Simulation summary

Formula	Space group	observed	Theory	Calculated band gap [eV]
FeAl2O4	Pm	-	r2SCAN+U	2.5
InBO3	P-62c	InBO3 (calcite type, R-3c): band gap = 5.3 eV (powder)	r2SCAN	3.2
HfTi7N8	Fm-3m	-	HSE06	0.0
Ba5Ru2O9I2	R-3m	-	HSE06	2.6
Nb2MoC3	P-3m1	-	r2SCAN	0.0
Cs2BaSrBr6	P21/c	-	HSE06	5.8
Ti6AlC4	Cmcm	-	HSE06	0.0
Na7CaSi8O7N9	P1	-	HSE06	4.5